DFT results

Crystal & Symmetry & Theory & Width of hyperbolic range [eV] & Mean interband ε2 from 800 to 2500 nm \\
\hline
Ba$_3$Au$_4$ & Immm, #71 & r²SCAN & 0.00 & 17 \\